Calculated properties

r2SCAN+rVV10 run on octafluorocyclobutane adsorbed on hydroxylated wurtzite ZnO(10-10), with 3.0 terminal OH, 3.0 bridging OH and 3.0 H2O per nm², associative (non-dissociative) adsorption at 0.75 nm⁻² finished: shortest nonbonded distance from adsorbate F to surface Zn = 3.11 Å